DFT results

Q: What does transition-state theory on ωB97M-V//r2SCAN+rVV10 give for the reaction O-H* + SiMe3Cl → O-SiMe2Cl* + CH4 (first ligand exchange) on amorphous SiO2 with a surface OH concentration of 4.1 per nm² (1.45 nm² supercell) (remark: r2SCAN+rVV10 missed its lab check on barriers; one patch of a glass that a learned potential made)?
A: The log10 of the rate of crossing the barrier in s⁻¹ (from the gas at 1 Torr, per free site, 100 °C) is -16.9, the log10 of the rate of crossing the barrier in s⁻¹ (from the gas at 1 Torr, per free site, 200 °C) is -13.2, the log10 of the rate of crossing the barrier in s⁻¹ (from the gas at 1 Torr, per free site, 300 °C) is -10.9, the log10 of the rate of crossing the barrier in s⁻¹ (from the gas at 1 Torr, per free site, 400 °C) is -9.2, the log10 of the rate constant of crossing the barrier in s⁻¹ (from the adsorbed state, 100 °C) is -16.5 and the log10 of the rate constant of crossing the barrier in s⁻¹ (from the adsorbed state, 200 °C) is -10.6.

Q: What does transition-state theory on RPBE//r2SCAN+rVV10 give for the reaction N-H* + GaMe3 → N-GaMe2* + CH4 (first ligand exchange) on (NH2 + H)/Si(100)-(2×1) at one pair per dimer with all NH2 along the same edge of the row (cell area 1.18 nm²) (remark: r2SCAN+rVV10 missed its lab check on barriers)?
A: The log10 of the rate of crossing the barrier in s⁻¹ (from the gas at 1 Torr, per free site, 100 °C) is -15.1, the log10 of the rate of crossing the barrier in s⁻¹ (from the gas at 1 Torr, per free site, 200 °C) is -11.9, the log10 of the rate of crossing the barrier in s⁻¹ (from the gas at 1 Torr, per free site, 300 °C) is -9.8 and the log10 of the rate of crossing the barrier in s⁻¹ (from the gas at 1 Torr, per free site, 400 °C) is -8.3.